Simulation summary

atomic gold adsorbed on suspended monolayer 2H-WSe₂ subjected to 2% equibiaxial tension; rev-vdW-DF2 (remark: its spin or shape changed in this method; such values missed their lab check); (+/0) donor level above the valence band: -0.01 eV; (+/0) donor level below the conduction band: 1.37 eV; (+1/0) charge transition level relative to the vacuum level: -5.41 eV; (0/−) acceptor level above the valence band: 1.18 eV; (0/−) acceptor level below the conduction band: 0.18 eV; (0/-1) charge transition level relative to the vacuum level: -4.22 eV
MgZn7Se8 (F-43m), Na on Mg's site, an ordered alloy; r²SCAN with HSE06 band edges + a polaron self-interaction correction (remark: may be too deep; the host's gap may be too narrow; this method missed its lab check); (0/−) acceptor level above the valence band: 0.55 eV; (0/−) acceptor level below the conduction band: 1.95 eV
4H-SiC, complex formed by a carbon vacancy and substitutional phosphorus on the silicon site, C(k) and Si(k) sites, spin moment 0 μB in the +1 charge state and 1 μB in the 0 charge state, with the +1 state in a metastable geometry; HSE06; (+/0) donor level above the valence band: 2.07 eV; (+/0) donor level below the conduction band: 1.07 eV
B1 MgO, complex formed by substitutional scandium on the magnesium site and substitutional gallium on the magnesium site, global-minimum configuration found for each charge state; HSE06 (remark: the pair may not be bound; not checked against measurements); (2+/0) transition level above the valence band: 5.15 eV; pressure derivative of the (+2/0) level position above the valence-band maximum: 30 meV/GPa; pressure coefficient of the depth of the (+2/0) charge transition level below the conduction band edge: 34 meV/GPa
hexagonal La₂O₃, substitutional carbon on the lanthanum site, spin-polarized, total moment 3 μB at charge state +4 and 2 μB at charge state +3, not the lowest-energy structure but a metastable one at charge state +3; HSE06 (remark: it has rearranged away from the named sites; the same atoms are lower as another defect; the spin is unsure; the host itself traps this carrier about as well); (4+/3+) transition level above the valence band: 0.37 eV; (4+/3+) transition level below the conduction band: 4.87 eV
wurtzite ZnO (P63mc), Cu on Zn's site next to a vacancy of Zn, net spin 4 μB at charge +1 and 3 μB at charge 0; DD-r²SCAN (remark: the spin is unsure); (+/0) donor level above the valence band: 0.90 eV; (+/0) donor level below the conduction band: 2.45 eV
cubic Y2O3 (Ia-3), Bi on Y's site, on the Y site with 6 O neighbours at a mean 2.28 Å, net spin 0 μB at charge +2 and 1 μB at charge +1; HSE06 (remark: one charge is never the lowest (negative U)); (2+/+) double donor level above the valence band: 1.94 eV; (2+/+) double donor level below the conduction band: 3.72 eV
fluorite CeO₂, substitutional lithium on the cerium site; DD-RSH-CAM (remark: r2SCAN misplaces the host's 4f levels); (+/0) donor level above the valence band: 1.39 eV; (+/0) donor level below the conduction band: 3.75 eV; (0/3−) transition level above the valence band: 2.17 eV; (0/3−) transition level below the conduction band: 2.97 eV
beta-Ga₂O₃ (C2/m, No. 12), complex formed by substitutional zinc on the gallium site and substitutional fluorine on the oxygen site, global-minimum configuration found for each charge state; HSEsol (remark: not checked against measurements); (+/0) donor level above the valence band: 0.50 eV; pressure derivative of the (+1/0) level position above the valence-band maximum: -12 meV/GPa; pressure coefficient of the depth of the (+1/0) charge transition level below the conduction band edge: 56 meV/GPa
B-Nb2O5 (C2/c), As on O's site, on the 8f site with 2 Nb neighbours at a mean 1.94 Å; r²SCAN with HSE06 band edges (remark: a lower state may be missing; an unsure finite-size correction; the host's gap is unsure; this method missed its lab check); (7+/5+) transition level above the valence band: 2.12 eV; (7+/5+) transition level below the conduction band: 1.94 eV
diamond cubic Si (Fd-3m), Ga on Si's site next to Sn on Si's site, net spin 1 μB at charge 0 and 0 μB at charge -1; DD-r²SCAN (remark: the pair isn't bound at some charges); (0/−) acceptor level above the valence band: 0.21 eV; (0/−) acceptor level below the conduction band: 0.94 eV
free-standing single layer of 1T-HfSe₂ with one adsorbed potassium atom; dielectric-dependent range-separated hybrid r²SCAN (remark: a shallow level, mostly set by the cell's size; depends on the cell's size; such values missed their lab check); (+/0) donor level above the valence band: 1.50 eV; (+/0) donor level below the conduction band: 0.56 eV; (+1/0) charge transition level relative to the vacuum level: -4.99 eV
1T-HfS₂ (P3̄m1, No. 164), argon interstitial; r²SCAN+rVV10 with HSE06 band edges (remark: the carriers may be the host's own; a lower state may be missing; a charge may not be stable); (2+/0) transition level above the valence band: 0.30 eV; (2+/0) transition level below the conduction band: 1.55 eV
luzonite Ga3AlAs4 (P-43m), Re on Ga's site, an ordered alloy; DD-RSH-CAM (remark: spin-orbit coupling matters here, and is left out; less sure for a partly filled d or f shell; a charge may not be stable); (2+/+) double donor level above the valence band: 0.02 eV; (2+/+) double donor level below the conduction band: 1.88 eV
(Se_S–V_S) pair, both in one S plane, in free-standing trigonal-prismatic (2H) monolayer MoS₂; r²SCAN+rVV10 + spin-orbit coupling (remark: such values missed their lab check); (0/−) acceptor level above the valence band: 1.51 eV; (0/−) acceptor level below the conduction band: 0.22 eV; (0/-1) charge transition level relative to the vacuum level: -4.61 eV
YAG (Y₃Al₅O₁₂), lithium interstitial; HSE06 (remark: a lower state may be missing; the host's gap may be too narrow; this method missed its lab check); (+/0) donor level above the valence band: 6.04 eV; (+/0) donor level below the conduction band: 0.25 eV